First-principles data

Calculations on LiMo3S6 in P-3m1 with PBE+D3(BJ) yield a ΔH_f of -0.83 eV atom⁻¹.

Calculations on half-Heusler NbFeSb (uniaxial [001] strain of +4.5%, laterally clamped) with DFT (PBEsol) yield a calculated minimum direct band gap of 1.016 eV.

With r2SCAN meta-GGA, we obtain for HfTi6N7 in I4/mmm ((001) plane strained biaxially by -1%) an average DOS within approximately ±0.4 eV of the Fermi level of 0.402 states/eV per atom, a strain energy of 4.328 meV atom⁻¹ and an average in-plane stress (tensile positive) of -7.185 GPa.

Calculations on a 2D slab of YH with DFT-LDA yield a calculated VBM–CBM gap of 0.00 eV.

With DFT (PBE), we obtain for W3Mo in R-3m (+2.4% biaxial strain in the (11-20) plane) a volume of 16.5 Å^3/atom.

With AM05, we obtain for InSc2AlN4 in P-4m2 (+1.5% biaxial (001) strain at constant perpendicular cell length) a calculated minimum direct band gap of 1.680 eV.

Calculations on α-Sn in Fd-3m with rVV10 yield a VRH Poisson's ratio of 0.278, an empirically predicted hardness H_V of 2.777 GPa, a longitudinal wave velocity of the polycrystalline aggregate of 3.370 km s⁻¹, a transverse sound velocity v_t of the polycrystalline aggregate of 1.868 km s⁻¹ and a Debye temperature Θ_D from the average sound velocity of 185.3 K. When Sn (Fd-3m) is measured, the Debye temperature is 210 K (gray). When Sn (I41/amd) is measured, the Vickers hardness is 7 kgf/mm² (microhardness), the longitudinal speed of sound is 3380 m/s, or 3.38 km/s (293 K) and the transverse speed of sound is 1.67 km/s (298 K). When Sn (tetragonal, I41/amd) is measured, the Poisson's ratio is 0.33 (298 K).

Calculations on PbGe in I-4m2 with DFT (PBE) yield an average DOS within approximately ±0.2 eV of the Fermi level of 0.483 states/eV per atom and a Fermi velocity averaged over the Fermi surface of 12.24 10⁵ m/s.